Simulation summary

r2SCAN+D3(BJ) run on ZrP2O6F2 in P-3, neutral P vacancy (VP), 33-atom cell finished: largest single-site spin moment (m_max) = 1.295 μ_B
r2SCAN+rVV10 run on Ni2P2O7 in C2/m, (110) surface, 5.0 Å film (remark: not the ground state) finished: largest single-site spin moment (m_max) = 1.694 μ_B